In the lab, C (cubic, Fd-3m) shows a longitudinal speed of sound of 18.108 km/s (298 K, quasi-isotropic). In the lab, C (diamond, Fd-3m) shows a Poisson's ratio of 0.067, a Vickers hardness of 100 GPa (nominal value) and a transverse speed of sound of 12.8 km/s.
Task: estimate the r2SCAN result for carbon (space group No. 96).
Answer: elastic tensor component C33 922.3 GPa, elastic tensor component C44 488.2 GPa, VRH Poisson's ratio 0.062, empirical-model Hv 76.87 GPa, aggregate compressional wave velocity VP 17.54 km/s and shear sound speed (polycrystalline) 11.98 km/s

Q: What does PBEsol give for Ba1 Ir1 Pt1 Si2 (space group No. 119)?
A: The elastic tensor component C33 is 65.41 GPa, the elastic tensor component C44 is 51.89 GPa, the VRH Poisson's ratio is 0.226, the aggregate compressional wave velocity VP is 3.932 km/s, the shear sound speed (polycrystalline) is 2.339 km/s and the elastic Debye temperature θD is 282.8 K.

Task: estimate the r2SCAN result for Ti2Fe2Co2AlGa (space group P-4m2).
Answer: elastic tensor component C33 392.8 GPa, elastic tensor component C44 147.6 GPa, VRH Poisson's ratio 0.223, aggregate compressional wave velocity VP 7.391 km/s, shear sound speed (polycrystalline) 4.415 km/s and elastic Debye temperature θD 636.4 K

Q: What does PBEsol give for Ag4 Ru1 Sc5 (space group No. 123)?
A: The elastic tensor component C33 is 132.6 GPa, the elastic tensor component C44 is 48.27 GPa, the VRH Poisson's ratio is 0.326, the aggregate compressional wave velocity VP is 4.803 km/s, the shear sound speed (polycrystalline) is 2.441 km/s and the elastic Debye temperature θD is 307.6 K.

Task: estimate the r2SCAN+rVV10 result for TaPtS3Se (space group P3m1).
Answer: elastic tensor component C33 34.53 GPa, elastic tensor component C44 14.92 GPa and VRH Poisson's ratio 0.236

Task: estimate the r2SCAN result for Mg2GeTe4 (space group I-42m) (on the lattice of Mg2SiTe4).
Answer: elastic tensor component C33 28.60 GPa, elastic tensor component C44 17.08 GPa, VRH Poisson's ratio 0.331, aggregate compressional wave velocity VP 2.996 km/s, shear sound speed (polycrystalline) 1.504 km/s and elastic Debye temperature θD 154.1 K

Q: What does vdW-DF3-opt2 give for bismuth selenobromide (space group No. 186)?
A: The elastic tensor component C33 is 26.81 GPa, the elastic tensor component C44 is 10.10 GPa and the VRH Poisson's ratio is 0.273.

Task: estimate the r2SCAN+rVV10 result for HfNbZrS6 (space group R3).
Answer: elastic tensor component C33 42.97 GPa, elastic tensor component C44 12.07 GPa and VRH Poisson's ratio 0.218